Computed values

Ge₂O₆TiZr (Amm2); DFT-PBE; heat of formation: -2.3 eV/atom
IrLi₂O₆Re (R3̄); DFT (LDA) (remark: doubtful: it includes the strain energy of another functional's geometry); heat of formation: -2.0 eV/atom
Co₂NiPtSi₈ (R3m); DFT-PBEsol (remark: doubtful: it includes the strain energy of another functional's geometry); heat of formation: -0.5 eV/atom
GaAl3O6 (Cm); DFT (r2SCAN); heat of formation: -3.0 eV/atom
LiNaNb₂S₆ (R32); MACE-MPA-0 (machine-learned potential); heat of formation: -0.8 eV/atom
AlN₅Sc₃Y (R3m); DFT-PBEsol; heat of formation: -1.8 eV/atom
B₂BaRh₂ (I4/mmm); DFT-PBEsol (remark: doubtful: it includes the strain energy of another functional's geometry); heat of formation: -0.5 eV/atom
Fe2CoMnB2 (Fmm2); MACE-MPA-0 (machine-learned potential); heat of formation: -0.3 eV/atom
N₃Sc₂Y (C2/m); DFT (LDA) (remark: doubtful: it includes the strain energy of another functional's geometry); heat of formation: -2.2 eV/atom
CoCuOS (Cm); BLYP (remark: doubtful: it includes the strain energy of another functional's geometry); heat of formation: -0.4 eV/atom
I₄SnZn, two-dimensional structure; DFT-PBE; heat of formation: -0.6 eV/atom
cubic titanium monocarbide; DFT-PBE; heat of formation: -0.9 eV/atom; vs lab value: formation enthalpy -183.8 kJ/mol (face-centred cubic, 298 K)
GaInS₃ (P6₃/mmc); WC (remark: doubtful: it includes the strain energy of another functional's geometry); heat of formation: -0.6 eV/atom
Bi₂O₆SrTi (R32); BLYP; heat of formation: -2.0 eV/atom
Au₇LiO₄ (C2/m); DFT (r2SCAN); heat of formation: -0.2 eV/atom
AlAuSSe (Cc); DFT-PBEsol; heat of formation: -0.6 eV/atom